We ran DFT (PBEsol) on magnesium grain-boundary diffusion along the CSL Σ5 (210)[001] symmetric tilt boundary in face-centred cubic copper (remark: the same calculation in r2SCAN missed its lab check) and found that its E_m of the substitutional Mg–Cu vacancy pair along [001] is 1.39 eV, its E_m of the substitutional Mg–Cu vacancy pair along [1-20] is 1.39 eV and its E_m(Mg_i) along [001], interstitial or interstitialcy is 1.43 eV.